DFT results

[PBEsol on HSE06 geometries] monoclinic HfO2, tungsten interstitial (W_i), charge +3, spin 1/2, about C1 symmetry, nucleus: O with 1 W at 2.08 Å and 3 Hf at 2.10 to 2.29 Å, 2.08 Å from the atom with the most spin: isotropic ¹⁷O hyperfine coupling a = -2.94 MHz, axial ¹⁷O hyperfine coupling b (A∥ = a + 2b) = -4.85 MHz, quadrupole coupling eQVzz/h of ¹⁷O = -3.29 MHz, net spin on the atom (in its Voronoi cell) = 0.036 electrons
[HSE] corundum (Al2O3), magnesium on the aluminum site (Mg_Al), charge 0, spin 1/2, about C1 symmetry, nucleus: O with 4 Al at 1.88 to 2.04 Å, 2.46 Å from the atom with the most spin: isotropic ¹⁷O hyperfine coupling a = -22.6 MHz, axial ¹⁷O hyperfine coupling b (A∥ = a + 2b) = -30.5 MHz, quadrupole coupling eQVzz/h of ¹⁷O = -1.40 MHz, field-gradient asymmetry η = 0.77, net spin on the atom (in its Voronoi cell) = 0.177 electrons, net s spin on the atom (in its PAW sphere) = 0.004 electrons
[HSE] alpha-quartz SiO2, boron-tin pair (B_Si–Sn_Si), charge 0, spin 1/2, about C1 symmetry, nucleus: O with 1 B at 1.50 Å and 1 Sn at 1.97 Å, with the most spin: isotropic ¹⁷O hyperfine coupling a = -57.8 MHz, axial ¹⁷O hyperfine coupling b (A∥ = a + 2b) = -86.3 MHz, net spin on the atom (in its Voronoi cell) = 0.543 electrons, net s spin on the atom (in its PAW sphere) = 0.011 electrons, net p spin on the atom (in its PAW sphere) = 0.454 electrons
[DD-PBE0 on HSE06 geometries] ordered Hf0.5Zr0.5O2 [Pc, monoclinic], nitrogen interstitial (N_i), polar orthorhombic phase, Hf and Zr in alternate (001) planes, charge -2, spin 1/2, about C1 symmetry, nucleus: O with 1 Zr at 2.05 Å and 2 Hf at 2.06 to 2.19 Å, 2.44 Å from the atom with the most spin (remark: this charge is never the stable one): isotropic ¹⁷O hyperfine coupling a = -18.6 MHz, axial ¹⁷O hyperfine coupling b (A∥ = a + 2b) = -7.15 MHz, quadrupole coupling eQVzz/h of ¹⁷O = 1.19 MHz, net spin on the atom (in its Voronoi cell) = 0.043 electrons
[HSE] β-Ga2O3, cobalt on the gallium site (Co_Ga), charge -1, spin 3/2, on the Ga site with 6 O at a mean 2.00 Å, about Cs symmetry, nucleus: O with 3 Ga at 1.84 to 2.03 Å and 1 Co at 2.09 Å, 2.09 Å from the atom with the most spin, mean of 3 alike: isotropic ¹⁷O hyperfine coupling a = -11.9 MHz, axial ¹⁷O hyperfine coupling b (A∥ = a + 2b) = -2.45 MHz, net spin on the atom (in its Voronoi cell) = 0.034 electrons, net s spin on the atom (in its PAW sphere) = 0.004 electrons, net p spin on the atom (in its PAW sphere) = 0.025 electrons
[HSE] ZnGaInO4 [P2/m, monoclinic], gallium-vacancy pair (Ga_Zn–v_Zn), Ga and Zn ordered in rows, charge 0, spin 1/2, about Cs symmetry, nucleus: O with 1 Zn at 2.02 Å and 3 In at 2.15 to 2.19 Å, 2.71 Å from the atom with the most spin (remark: this charge is never the stable one): isotropic ¹⁷O hyperfine coupling a = -3.84 MHz, axial ¹⁷O hyperfine coupling b (A∥ = a + 2b) = -10.7 MHz, net spin on the atom (in its Voronoi cell) = 0.057 electrons, net s spin on the atom (in its PAW sphere) = 0.001 electrons, net p spin on the atom (in its PAW sphere) = 0.054 electrons
[HSE] wurtzite ZnO [P63mc], Cu on Zn's site next to a vacancy of Zn, charge -2, spin 1/2, about Cs symmetry, nucleus: O with 1 Cu at 1.82 Å and 2 Zn at 1.88 Å, 1.82 Å from the atom with the most spin: isotropic ¹⁷O hyperfine coupling a = -23.5 MHz, axial ¹⁷O hyperfine coupling b (A∥ = a + 2b) = -19.3 MHz, quadrupole coupling eQVzz/h of ¹⁷O = 4.21 MHz, field-gradient asymmetry η = 0.27, net spin on the atom (in its Voronoi cell) = 0.112 electrons, net s spin on the atom (in its PAW sphere) = 0.003 electrons
[r2SCAN on HSE06 geometries] baddeleyite (ZrO2), oxygen-oxygen pair (O_i–O_i), charge +1, spin 1/2, about C1 symmetry, nucleus: O with 3 Zr at 2.06 to 2.14 Å and 1 O at 2.28 Å, 2.28 Å from the atom with the most spin (remark: in a test radical the isotropic part was over 25% off the all-electron value): isotropic ¹⁷O hyperfine coupling a = -27.6 MHz, axial ¹⁷O hyperfine coupling b (A∥ = a + 2b) = -20.0 MHz